Crystal; Space group; Case; Theory; Remark; Result
ferroelectric orthorhombic hafnium dioxide; -; F-Mg pair (FO–MgHf), in its lowest form at each charge; DFT-HSE06; not checked against measurements; "ΔE_f (q = -3, E_F = E_VBM) at a hydrostatic volume change ΔV/V_0 = -1.5% 134 meV; ΔE_f (q = -3, E_F = E_VBM) at a hydrostatic volume change ΔV/V_0 = +1.5% -140 meV; ΔE_form (-2% biaxial strain, (001) plane, q = -3, E_F at VBM) -157 meV; ΔE_form (+2% biaxial strain, (001) plane, q = -3, E_F at VBM) -95 meV; ΔE^f (q = -3, E_F = E_v, σ ∥ [100], ε = -1%) -49 meV; ΔE^f (q = -3, E_F = E_v, σ ∥ [100], ε = +1%) 28 meV"
wurtzite zinc monoxide; No. 186; Cu-N pair (CuZn–NO), in its lowest form at each charge; DFT-HSE06; not checked against measurements; "ΔE_f (q = 0) at a hydrostatic volume change ΔV/V_0 = -1.5% 1 meV; ΔE_f (q = 0) at a hydrostatic volume change ΔV/V_0 = +1.5% -4 meV; strain-induced shift in formation energy under -2% in-plane biaxial strain on (001), charge state q = 0 13 meV; strain-induced shift in formation energy under +2% in-plane biaxial strain on (001), charge state q = 0 -29 meV; strain-induced shift in formation energy for the lowest-energy defect orientation, uniaxial stress along [100], -1% strain, q = 0 -22 meV; strain-induced shift in formation energy for the lowest-energy defect orientation, uniaxial stress along [100], +1% strain, q = 0 -27 meV"
alpha-gallium mononitride; -; Ca-Mg pair (CaGa–MgGa), in its lowest form at each charge; DFT-HSE06; "the pair may not be bound; not checked against measurements"; "ΔE_f (q = -2, E_F = E_VBM) at a hydrostatic volume change ΔV/V_0 = -1.5% 277 meV; ΔE_f (q = -2, E_F = E_VBM) at a hydrostatic volume change ΔV/V_0 = +1.5% -275 meV; ΔE_form (-2% biaxial strain, (001) plane, q = -2, E_F at VBM) 520 meV; ΔE_form (+2% biaxial strain, (001) plane, q = -2, E_F at VBM) -871 meV; E_form(ε = -1%) − E_form(ε = 0), uniaxial σ ∥ [100], q = -2, E_F = E_V, lowest-energy orientation 16 meV; E_form(ε = +1%) − E_form(ε = 0), uniaxial σ ∥ [100], q = -2, E_F = E_V, lowest-energy orientation -174 meV"
wurtzite AlN; P63mc; Ca on Al's site next to Mg on Al's site, in its lowest form at each charge; DFT-HSE06; "the spin is unsure; not checked against measurements"; "ΔE_f (q = +1, E_F = E_VBM) at a hydrostatic volume change ΔV/V_0 = -1.5% 338 meV; ΔE_f (q = +1, E_F = E_VBM) at a hydrostatic volume change ΔV/V_0 = +1.5% -334 meV; ΔE_form (-2% biaxial strain, (001) plane, q = +1, E_F at VBM) 610 meV; ΔE_form (+2% biaxial strain, (001) plane, q = +1, E_F at VBM) -692 meV; E_form(ε = -1%) − E_form(ε = 0), uniaxial σ ∥ [100], q = +1, E_F = E_V, lowest-energy orientation 103 meV; E_form(ε = +1%) − E_form(ε = 0), uniaxial σ ∥ [100], q = +1, E_F = E_V, lowest-energy orientation -122 meV"